Computed values

formula & case & functional & remark & QCC C_Q for Zn-67 [MHz] & asymmetry η$_Q$ of the quadrupole coupling tensor \\
\hline
low-density a-InGaZnO$_4$ model with ρ = 5.53 g·cm⁻³ & Zn atom (bonded to 5 O; to 4 O without the defect; 3.52 Å from the defect) at interstitial H (charge +1; as a hydroxyl; nearest metals Zn at 2.5 Å, Ga at 2.5 Å, Zn at 2.5 Å, Ga at 2.7 Å and Zn at 3.0 Å) & r²SCAN & such values missed their lab check; a learned potential made the glass & -14.4 & 0.47 \\